Task: estimate the PBEsol result for EuCd₂ intermetallic [Imma].
Answer: magnetic moment per atom 2.33 μB per atom

Task: estimate the rev-vdW-DF2 result for the nickel gallium sulfide NiGa₂S₄ [C2/m] (under biaxial strain of -1.5% in the (001) plane).
Answer: magnetic moment per atom 0.00 μB per atom

Task: estimate the PBEsol result for Fe4Ir2GaSn [P-4m2].
Answer: magnetic moment per atom 1.27 μB per atom

Task: estimate the BEEF-vdW result for Pt₄Ni₅ intermetallic [I4/mmm] (under biaxial strain of +0.8% in the (001) plane).
Answer: magnetic moment per atom 0.52 μB per atom

Q: What does r2SCAN give for Nb₃Co₈Zn intermetallic [P3m1]?
A: The magnetic moment per atom is 0.89 μB per atom.

Task: estimate the PBEsol result for SrMnSn₃ intermetallic [Pm3̄m] (cell parameters taken from SrMnGa₃).
Answer: magnetic moment per atom 0.31 μB per atom

Task: estimate the r2SCAN result for CrCd3Te4 [P-43m].
Answer: magnetic moment per atom 0.50 μB per atom

Q: What does HSE06 give for the rubidium vanadium bromide Rb₂VBr₅ [I4mm] (-1.6% [001] uniaxial strain)?
A: The magnetic moment per atom is 0.25 μB per atom.

Q: What does rMS-RPBEl give for MnN₂Se₂ [C2/m] (magnetic ordering: UUD)?
A: The magnetic moment per atom is 0.19 μB per atom.

Task: estimate the HSE06 result for CrAl₄ intermetallic [I4/m] (spins antiparallel between neighbouring (001) planes).
Answer: magnetic moment per atom 0.00 μB per atom

Q: What does rMS-RPBEl give for the manganese ruthenium gold antimonide Mn₂RuAuSb₂ [P4̄m2] (+1% [110] uniaxial strain)?
A: The magnetic moment per atom is 1.29 μB per atom.

Task: estimate the PBEsol result for Fe₅Co₂ intermetallic [C2/m] (ε = +3% along [010], all other strain components zero).
Answer: magnetic moment per atom 2.30 μB per atom

Task: estimate the vdW-DF-C09 result for Ru2CoCu5 [P3m1].
Answer: magnetic moment per atom 0.15 μB per atom

Q: What does r2SCAN give for Fe3Ge [Pm-3m] (-2% uniaxial strain along [001])?
A: The magnetic moment per atom is 1.96 μB per atom.
In the lab, unstrained Fe3Ge (cubic L1_2 (ε1), Pm-3m) shows a saturation moment per atom of 1.65 μB (0 K).

Task: estimate the WC result for Co₂AgNi₅ intermetallic [P2] (biaxially strained by +1.5% in the (001) plane, cell otherwise fixed).
Answer: magnetic moment per atom 0.80 μB per atom

Q: What does PBEsol give for MnCdNi₂ intermetallic [I4/mmm] (cell parameters taken from MnCdAl₂)?
A: The magnetic moment per atom is 0.00 μB per atom.

Task: estimate the PBEsol result for PbCoC2O6 [R-3m].
Answer: magnetic moment per atom 0.30 μB per atom

Q: What does LDA+U give for ErSeBr [Pmmn] (remark: not the ground state)?
A: The magnetic moment per atom is 1.00 μB per atom.

Task: estimate the PBEsol+SOC result for FeCoPd₆ intermetallic [P4/mmm] (under biaxial strain of -2.25% in the (001) plane).
Answer: magnetic moment per atom 0.87 μB per atom

Task: estimate the r2SCAN result for the titanium cobalt germanide TiCo₄Ge₃ [I4/mmm] (under biaxial strain of +1.2% in the (001) plane).
Answer: magnetic moment per atom 0.48 μB per atom

Task: estimate the r²SCAN-L result for VPt3 [Pm-3m] (+3% biaxial strain in the (001) plane, other dimensions held).
Answer: magnetic moment per atom 0.33 μB per atom
Experiment gives unstrained VPt3 (Cu3Au type, Pm-3m) a saturation moment per atom of 0.0253 μB (atomically ordered).

Task: estimate the PBEsol result for RuAg₂Cu₃ intermetallic [P3m1].
Answer: magnetic moment per atom 0.07 μB per atom

Task: estimate the PBEsol result for TiCo₅Al₄ intermetallic [P4/mmm] (+1% [110] uniaxial strain).
Answer: magnetic moment per atom 0.04 μB per atom

Q: What does PBEsol give for the molybdenum indium gallium oxide Mo₂InGaO₈ [Imm2]?
A: The magnetic moment per atom is 0.15 μB per atom.

Task: estimate the LDA result for VHf₂SeS₅ [Cm] (at 3 GPa).
Answer: magnetic moment per atom 0.12 μB per atom

Q: What does BEEF-vdW give for the barium nickel oxide Ba₃Ni₂O₅ [Cmmm]?
A: The magnetic moment per atom is 0.08 μB per atom.

Task: estimate the vdW-DF2 result for the strontium chromium iron oxide Sr₄CrFeO₆ [C2/m] (-1.6% [001] uniaxial strain).
Answer: magnetic moment per atom 0.17 μB per atom

Q: What does LDA give for NiO2 [P42/mnm]?
A: The magnetic moment per atom is 0.17 μB per atom.

Task: estimate the r2SCAN result for Mn4FePd3 [Pmmm].
Answer: magnetic moment per atom 2.42 μB per atom

Task: estimate the MS-B86bl result for the barium lanthanum iron oxide BaLaFe₂O₅ [P4/mmm] (FM).
Answer: magnetic moment per atom 0.91 μB per atom

Task: estimate the r²SCAN+rVV10 result for CaAu3Ni2 [P6/mmm] (on the lattice of BaAu3Ni2).
Answer: magnetic moment per atom 0.09 μB per atom

Q: What does MS2 give for OsTlBr6 [R-3m]?
A: The magnetic moment per atom is 0.00 μB per atom.